| Crystal | Space group | Theory | Remark | Result |
|---|---|---|---|---|
| triclinic Rb2SnTe3 | P-1 | HSE06 | - | calculated Eg (direct) 2.00 eV; calculated SOC-corrected band gap 1.61 eV; calculated minimum direct band gap with spin-orbit coupling 1.91 eV |
| monoclinic Tl2Sn3Te4 | C2/m | HSE06 | - | calculated Eg (direct) 0.79 eV; calculated SOC-corrected band gap 0.00 eV |
| triclinic Ba4YFe3O12 | P-1 | HSE06 | - | calculated Eg (direct) 1.78 eV |
| orthorhombic LaY2TaO7 | Cmcm | HSE06 | - | calculated Eg (direct) 5.56 eV; calculated SOC-corrected band gap 5.23 eV; calculated minimum direct band gap with spin-orbit coupling 5.44 eV |
| rhombohedral AuHfN | R-3m | HSE06 | - | calculated Eg (direct) 0.73 eV; calculated SOC-corrected band gap 0.00 eV |
| orthorhombic NaLiTe | Pnma | HSE06 | - | calculated Eg (direct) 3.23 eV; calculated SOC-corrected band gap 2.98 eV; calculated minimum direct band gap with spin-orbit coupling 2.98 eV |
| monoclinic C16H10I2O2 | C2/c | r2SCAN+rVV10 | - | calculated Eg (direct) 2.32 eV; calculated SOC-corrected band gap 2.27 eV |
| monoclinic Cs3PmBi2Te6 | C2/m | HSE06 | 4f levels left out | calculated Eg (direct) 2.40 eV |
| C10H11Cl5N2Re | P21/m | HSE06 | - | calculated Eg (direct) 2.92 eV |
| cubic Sc2WH6 | Fm-3m | r2SCAN | - | calculated Eg (direct) 1.11 eV; calculated SOC-corrected band gap 1.02 eV |
| Ac2AuIrO8 | P-1 | r2SCAN | - | calculated Eg (direct) 0.29 eV |
| trigonal YInTe2 | P3m1 | HSE06 | - | calculated Eg (direct) 2.10 eV; calculated SOC-corrected band gap 0.83 eV; calculated minimum direct band gap with spin-orbit coupling 1.90 eV |